Simulation summary

NiAs-type molybdenum mononitride [P6₃/mmc] (+1.5% (112̄0) biaxial strain) was studied in r2SCAN meta-GGA, where its relative change in the (112̄0) interplanar spacing equals -1.074 %. trigonal CeOTe [P3m1] (+1.6% (112̄0) biaxial strain) was studied in GGA-PBE, where its relative change in the (112̄0) interplanar spacing equals -1.086 %.